Calculated properties

Compound & Space group & Case & Theory & Remark & Result \\
\hline
monoclinic HfO$_{2}$ & - & complex of La on the Hf site and Ta on the Hf site, lowest-energy structure taken separately for each charge & DD-r2SCAN & not checked against measurements & relaxation volume (charge 0) 9.9 Å³; slope of the formation energy with tensile biaxial strain in the (001) plane (charge 0) -199 meV/%; slope of the formation energy with tensile strain under uniaxial stress along [100] (charge 0) -65 meV/% \\
cubic diamond (C) & - & Bi–vacancy pair moving on the C sublattice, path: the lowest for long-range travel, charge -1 & r2SCAN & depends on the cell's size; this method missed its lab check & migration volume (positive if pressure raises the barrier) 6.1 Å³; slope of the migration barrier with tensile biaxial strain in the (001) plane (minimum over orientations) -520 meV/%; slope of the migration barrier with tensile biaxial strain in the (001) plane (maximum over orientations) 114 meV/%; slope of the migration barrier with tensile strain under uniaxial stress along [110] (minimum over orientations) -256 meV/%; slope of the migration barrier with tensile strain under uniaxial stress along [110] (maximum over orientations) 367 meV/% \\
a-In-Ga-O (cation ratio In:Ga = 1:5) & - & In atom (with a share of the trapped electrons; neighbours O at 2.15, 2.17, 2.19 and 2.44 Å; H at 1.89 Å; nearest metal Ga at 2.66 Å; 1.74 Å from the defect) at an O vacancy holding one H (charge -1; as H on metal; the missing O was bonded to 1 In and 2 Ga; nearest metals Ga at 1.6 Å, In at 1.7 Å, Ga at 2.2 Å, Ga at 3.3 Å and In at 3.4 Å) & HSE06 on r2SCAN geometries & such values missed their lab check, which had only other elements; a learned potential made the glass; metals trap two of the electrons, and in HSE06 such forms are almost never as stable as charge +1; includes a lasting rearrangement of the glass & quadrupole coupling C_Q of ¹¹⁵In -125 MHz; field-gradient asymmetry η 0.83 \\
gaseous CoCl2(OH2) & - & name: aquadichlorocobalt & binary-encounter-Bethe (BEB) theory on G0W0 levels//ωB97X-D3(BJ) & not checked against measurements & total electron-impact ionization cross section at 12 eV 0.329 Å²; total electron-impact ionization cross section at 15 eV 1.90 Å²; total electron-impact ionization cross section at 20 eV 4.46 Å²; total electron-impact ionization cross section at 30 eV 8.11 Å²; total electron-impact ionization cross section at 50 eV 11.4 Å²; total electron-impact ionization cross section at 70 eV 12.3 Å² \\
a-In-Zn-O (cation ratio In:Zn = 5:1) & - & O atom (bonded to 3 In and 1 Zn; 2.96 Å from the defect) at an O vacancy holding one H (charge -1; as H on metal; the missing O was bonded to 3 In; nearest metals In at 1.7 Å, In at 1.9 Å, In at 2.3 Å, Zn at 3.0 Å and In at 3.8 Å) & r2SCAN & such values missed their lab check; a learned potential made the glass; it may ionize in a larger cell; metals trap two of the electrons, and in HSE06 such forms are almost never as stable as charge +1 & quadrupole coupling C_Q of ¹⁷O 1.70 MHz; field-gradient asymmetry η 0.69 \\
bare (101) surface of anatase TiO$_{2}$ & - & ordered monolayer of the carboxylic acid C7H5F9O2 (R-COOH → RCOO* + H*, R = 1H,1H,2H,2H-perfluorohexyl, H* on a surface anion), 2.07 molecules/nm², 2 per cell & BEEF-vdW on rev-vdW-DF2 geometries & not checked against measurements & reaction energy per molecule (from the uncoated surface and the gas, negative if favourable) -1.39 eV \\
the reaction MoH* + H* → Mo* + H2* on Mo/Si-terminated tetragonal MoSi2(110) & - & - & rev-vdW-DF2 & - & Mo-H distance in the transition state (breaking bond) 2.15 Å; H-H distance in the transition state (forming bond) 1.26 Å; magnitude of the transition state's imaginary frequency (rigid slab) 752 cm-1; net Bader charge on the adsorbate in the transition state -0.43 e; zero-point correction to the forward barrier -0.02 eV \\
diamond cubic Si & Fd$\bar{3}$m & complex of a substitutional N atom and a substitutional Sn atom, spin-polarized, total moment 0 μB at charge state +1 and 1 μB at charge state 0 & HISS & such values missed their lab check & relaxation energy (charge +1, from the geometry of charge 0) 0.42 eV; Huang Rhys factor (charge +1, from the geometry of charge 0) 16; effective phonon energy (charge +1, along the +1/0 configuration coordinate) 26 meV; relaxation energy (charge 0, from the geometry of charge +1) 0.23 eV; Huang Rhys factor (charge 0, from the geometry of charge +1) 12; effective phonon energy (charge 0, along the +1/0 configuration coordinate) 19 meV \\